Simulation summary

Ru(0001) with 1 ML of H in fcc hollow sites, reaction Hf(MeCp)2Me(OMe) → C14H19HfO* + H* (by C-H scission; Hf(MeCp)2Me(OMe) = methoxo(methyl)bis(methylcyclopentadienyl)hafnium), 1.01 nm² surface unit cell; optB88-vdW//r²SCAN+rVV10 (remark: r2SCAN+rVV10 missed its lab check on barriers; crowded by its periodic images); activation barrier (from the adsorbed state): 1.70 eV
Si$_{0.5}$Ge$_{0.5}$(100) carrying OH on the Si and H on the Ge of each dimer, alternately on either side of the row, reaction O-H* + HfCl4 → O-HfCl3* + HCl, 1.22 nm² surface unit cell; ωB97M-V//r²SCAN+rVV10 (remark: r2SCAN+rVV10 missed its lab check on barriers; one random arrangement of the alloy); activation barrier (from the adsorbed state): 0.92 eV; transition-state energy (relative to the separated reactants): -0.44 eV